We ran HSE06 on ReNCl4 (space group I4, #79) and found that its computed least direct gap is 2.09 eV. When GaTaF6 (gallium tantalum fluoride) (space group Fm-3m, #225) is calculated with r²SCAN, the volume is 23 Å³/atom. When La2Ir2I (lanthanum iridium iodide) (space group R-3m, #166) is calculated with anisotropic Eliashberg theory in PBEsol, the superconducting temperature by anisotropic Eliashberg theory is 0.4 K. We ran r2SCAN+rVV10 on NaLi3MoO5 (sodium lithium molybdenum oxide) (space group Cc, #9) and found that its volume is 10 Å³/atom.